With DFT (r2SCAN), we obtain for Co3Cu2H3 [I4/mmm] a largest atomic moment of 1.54 μB, a magnetisation of 0.00 T, a size of the spin polarisation at Fermi level of 0.00 % and a lead of parallel spins over the best other order of -43 meV per magnetic atom.